DFT results

GGA-PBE gives Ba$_{2}$PbZr$_{2}$TiO$_{9}$ (P3m1) (remark: doubtful: the cell and its end members may not have kept one structure) an alloy formation enthalpy from the P3m1 parent compounds Pb$_{3}$Zr$_{2}$TiO$_{9}$ and Ba$_{3}$Zr$_{2}$TiO$_{9}$ of 4.698 meV atom⁻¹.